* TiGeSb (P4/nmm), (100) surface, 9.2 Å film: GGA-PBEsol density of states within about 0.2 eV of the Fermi energy 0.715 states/eV per atom
* hcp Y (101̄0) surface (P6₃/mmc), 12.5 Å film: GGA-PBE workfunction 3.28 eV [experiment: Y (P63/mmc): work function 3.2 eV (polycrystal)]